Ag2K3 (space group #15)
functional: revTPSS
volume: 38.4 Å³ per atom